First-principles data

compound  space group  experiment  theory  result
RbNpCl5  C2/c  -  r2SCAN+rVV10  electron effective mass along a direction 4° from [001] 15 mₑ
Ca(H2PO4)2·H2O  No. 2  -  r2SCAN+rVV10  electron effective mass along a direction 5° from [100] 0.54 mₑ; electron effective mass at 8° from the normal to the ac plane 0.56 mₑ; m_e* at 4° from the ab-plane normal 0.69 mₑ
C18H15CrNO3  No. 2  -  r2SCAN+rVV10  electron effective mass along a direction 11° from [001] 3.6 mₑ; effective electron mass along a direction 8° from [010] 8.3 mₑ; m_e* (2° from a*) 42 mₑ
Na5NiO2S  No. 123  -  r2SCAN  electron effective mass m_e* along the c direction 38 mₑ
RbTlSnI4  No. 107  -  r2SCAN+rVV10  in-plane (ab) electron effective mass 0.14 mₑ; electron effective mass m_e* along the c direction 6.8 mₑ
C11H15NO5  No. 2  -  r2SCAN+rVV10  effective electron mass along a direction 6° from [010] 4.9 mₑ; electron effective mass along a direction 2° from [100] 49 mₑ
CaHgI4  No. 10  -  r2SCAN+rVV10  electron effective mass along a direction 8° from [001] 0.37 mₑ; electron m* (∥ b) 0.59 mₑ; m_e* (8° from a*) 3.9 mₑ
CsCrH4  C2/m  -  r2SCAN  electron effective mass along a direction 24° from [001] 0.71 mₑ; electron effective mass at 16° from [101] 2.2 mₑ; electron m* (∥ b) 3.1 mₑ
C6H9KO8  No. 4  -  r2SCAN+rVV10  electron m* (∥ b) 1.1 mₑ; m_e* (10° from a*) 1.9 mₑ; electron effective mass along a direction 10° from [001] 8.2 mₑ
C3H4KN7O  P21  -  r2SCAN+rVV10  electron effective mass at 21° from [10−1] 5.3 mₑ; electron m* (∥ b) 6.2 mₑ; electron effective mass at 19° from [101] 8.1 mₑ
SrLaMnN4  No. 11  -  r2SCAN  electron m* (∥ b) 1.1 mₑ; electron effective mass along a direction 5° from [001] 1.4 mₑ; m_e* (5° from a*) 5.8 mₑ
MgGa2F6  C2/c  -  r2SCAN  electron effective mass at 27° from [101] 0.66 mₑ; electron m* (∥ b) 0.72 mₑ; electron effective mass at 27° from [10−1] 0.99 mₑ
Sc3(SeO3)4F  No. 173  -  r2SCAN  in-plane (ab) electron effective mass 12 mₑ; electron effective mass m_e* along the c direction 8.3 mₑ
NiRuS4  P21/c  -  r2SCAN  electron m* (∥ b) 1.5 mₑ; m_e* at 6° from the ab-plane normal 1.7 mₑ; electron effective mass along a direction 6° from [100] 3.0 mₑ
KGaMo2O8  No. 15  -  r2SCAN  electron m* (∥ b) 1.7 mₑ; electron effective mass m_e* along the c direction 4.2 mₑ
CrCoSi  No. 62  -  r2SCAN  electron effective mass m_e* along the c direction 3.1 mₑ; electron m* (∥ b) 3.5 mₑ; m_e* along a 7.7 mₑ
C24H24BN  No. 121  -  r2SCAN+rVV10  in-plane (ab) electron effective mass 3.4 mₑ; electron effective mass m_e* along the c direction 2.8 mₑ
Ca2RhRuO6  No. 14  -  r2SCAN  electron effective mass at 21° from [101] 0.45 mₑ; electron m* (∥ b) 0.54 mₑ; electron effective mass at 14° from [10−1] 0.59 mₑ
Sr2MgAsP  No. 36  -  r2SCAN+rVV10  m_e* along a 0.19 mₑ; electron effective mass m_e* along the c direction 0.80 mₑ; electron m* (∥ b) 1.0 mₑ
LiSr2YTe4  No. 10  -  r2SCAN+rVV10  electron m* (∥ b) 0.25 mₑ; effective mass of electrons in the [101] direction 0.30 mₑ; effective mass of electrons in the [10−1] direction 3.9 mₑ
Ba2NpO4  I4/mmm  -  r2SCAN  in-plane (ab) electron effective mass 1.2 mₑ; electron effective mass m_e* along the c direction 1.2 mₑ
MgAl2TeO6  No. 15  -  r2SCAN  electron effective mass along a direction 12° from [001] 0.98 mₑ; electron m* (∥ b) 1.2 mₑ; m_e* (12° from a*) 3.5 mₑ
RbPaPuO6  No. 74  -  r2SCAN  m_e* along a 2.3 mₑ; electron effective mass m_e* along the c direction 20 mₑ; electron m* (∥ b) 39 mₑ
AgInS2  No. 166  -  r2SCAN  in-plane (ab) electron effective mass 0.33 mₑ; electron effective mass m_e* along the c direction 0.45 mₑ
Mg8B5N10I  No. 74  -  r2SCAN  electron m* (∥ b) 0.38 mₑ; electron effective mass m_e* along the c direction 0.39 mₑ; m_e* along a 0.47 mₑ
FrEuBr3  No. 63  -  r2SCAN+rVV10  m_e* along a 0.36 mₑ; electron m* (∥ b) 0.88 mₑ; electron effective mass m_e* along the c direction 2.1 mₑ
Mg4SnSi  P4/mmm  Mg2Si0.5Sn0.5 (alloy, Fm-3m): electron mass 0.9 m_e (1.9e+20 carriers per cm³, density-of-states, from Sommerfeld coefficient, Sb-doped (y = 0.01), low-temperature heat capacity)  r2SCAN  in-plane (ab) electron effective mass 0.34 mₑ; electron effective mass m_e* along the c direction 0.23 mₑ
Ba5Bi2O9(O2)  No. 5  -  r2SCAN  electron effective mass along a direction 10° from [001] 0.82 mₑ; electron m* (∥ b) 1.2 mₑ; m_e* (10° from a*) 1.6 mₑ
Rb2Ag4S3  No. 12  -  r2SCAN  electron m* (∥ b) 0.23 mₑ; electron effective mass along a direction 22° from [001] 0.39 mₑ; electron effective mass at 2° from [101] 0.48 mₑ
BaZnAlF7  No. 14  -  r2SCAN  m_e* (19° from a*) 0.57 mₑ; electron m* (∥ b) 0.58 mₑ; electron effective mass along a direction 19° from [001] 0.61 mₑ
Li2EuGeSe4  No. 121  -  r2SCAN  in-plane (ab) electron effective mass 0.54 mₑ; electron effective mass m_e* along the c direction 0.42 mₑ
Be2AmSi2O7  No. 31  -  r2SCAN  m_e* along a 0.42 mₑ; electron m* (∥ b) 0.43 mₑ; electron effective mass m_e* along the c direction 0.44 mₑ